First-principles data

Within BEEF-vdW on rev-vdW-DF2 geometries, an ordered monolayer of the carboxylic acid C7H6O2 (R-COOH → RCOO* + ½ H2, R = phenyl) on clean Co(0001) (3.81 × 10¹⁴ molecules/cm², 2 per cell) (remark: not checked against measurements; uncertain by about 0.2 μB) is found to have a spin moment of the ferromagnetic slab after coating minus that before of 0.0 μB per molecule.